{"formula": "AlZnLa(110) surface", "sg": "C2/m", "case": "7.9 Å thick layer", "xc": "HSE06", "work function [eV]": 3.2}
{"formula": "IrRh4", "sg": "I4/m", "case": "(110) surface, 12.7 Å film", "xc": "LDA", "work function [eV]": 4.7}
{"formula": "BaIrRhSi2", "sg": "I-4m2", "case": "(100) surface, 4.1 Å film", "xc": "BEEF-vdW", "work function [eV]": 4.6}
{"formula": "InRuLa₃", "case": "(101̄0)-oriented film, thickness: approx. 13 Å, indexing: ordered cell", "xc": "PBEsol", "work function [eV]": 3.0}
{"formula": "GaSn2Sb", "sg": "I-42d", "case": "(110) surface, 11.2 Å film", "xc": "vdW-DF-cx", "work function [eV]": 4.3}
{"formula": "Ta2WMo8", "sg": "C2/m", "case": "(001) surface, 13.6 Å film", "xc": "r²SCAN+SOC", "work function [eV]": 3.7}
{"formula": "FeMnGe(001) surface", "sg": "Pnma", "case": "11.2 Å thick layer", "xc": "PBEsol", "work function [eV]": 4.4}
{"formula": "AlIrTaLi(110) surface", "sg": "F4̄3m", "case": "6.5 Å thick layer", "xc": "HISS", "work function [eV]": 3.9}